At the a hydrogen-like model (on r²SCAN's band mass) level, the O vacancy (V_{O}) in tantala (Ta₂O₅) (Pmmn, #59) (remark: a hydrogen-like estimate) shows a distance of the anion vacancy's deepest level from a band edge, by HSE06 of 0.02 eV and a defect's donor level by HSE06, below the conduction-band bottom of 0.00 eV.
According to the study of a defect in HSE06 (with r²SCAN+rVV10's lattice and size correction), the O vacancy (V_{O}) in Bi2 Hg1 O4 (C2/m, #12) has a distance of the anion vacancy's deepest level from a band edge, by HSE06 of 1.37 eV.
At the the study of a defect in HSE06 (with r²SCAN+rVV10's lattice and size correction) level, the S vacancy (V_{S}) in As2 O1 S3 Sb2 Se2 (P2₁, #4) shows a distance of the anion vacancy's deepest level from a band edge, by HSE06 of 0.70 eV.